Crystal & Space group & Theory & Real part of the dielectric constant at a wavelength of 633 nm & ε$_2$ at 633 nm \\
\hline
HfNi$_2$ZnSb$_2$ & I-42d & r2SCAN & 15 & 18 \\
dicopper trioxide & Cmmm & r2SCAN & 0.70 & 14 \\
ZnGa15 & P-6m2 & r2SCAN & -48 & 29 \\
Zr$_2$Cu$_2$Ga & Immm & r2SCAN & -6.7 & 16 \\
tungsten digermanide & I4/mmm & r2SCAN & 34 & 32 \\
LaCrAl$_5$ & P4/mmm & r2SCAN & -4.4 & 29 \\
Ru$_2$PdGa$_4$ & I4/mmm & r2SCAN & -1.7 & 11 \\
Pd$_3$Cu$_2$Ga$_4$ & C2/m & r2SCAN & -11 & 13 \\